First-principles data

1. Ga2AgCsI8 in P-3: r2SCAN+rVV10 V/N 39.4 Å^3/atom